Al₃Sc (scandium trialuminide) in Pm3̄m, substitutional Ni (Ni_Sc) in the off-centre configuration
functional: r²SCAN
ΔV_rel, 216-site supercell: -5.4 Å3
shortest defect–Al distance: 2.40 Å
Δr(Ni), displacement of the defect atom from the site centre: 0.80 Å
Bader charge of the Ni defect atom: -2.16 e